Calculated properties

According to DFT (r2SCAN), vacancy-mediated La diffusion in AlOs (Pm3̄m) (starting from La_Os + V_Os, lowest-energy pair with La moved to the Al site) has a Bader atomic charge of lanthanum in the transition-state configuration of 0.83 e, a local magnetic moment on La in the transition state of 0 Bohr magnetons, a transition-state relaxation volume of 20.0 Å3, a shortest La-Al interatomic distance at the saddle point of 2.81 Å and a shortest La-Os interatomic distance at the saddle point of 2.90 Å. According to DFT (r2SCAN), vacancy-mediated La diffusion in Ag (metallic silver) (Fm3̄m) (on the Ag sublattice, in a pair with one Ag vacancy) has a Bader atomic charge of lanthanum in the transition-state configuration of 1.49 e, a local magnetic moment on La in the transition state of 0 Bohr magnetons, a transition-state relaxation volume of 15.2 Å3 and a shortest La-Ag interatomic distance at the saddle point of 2.96 Å.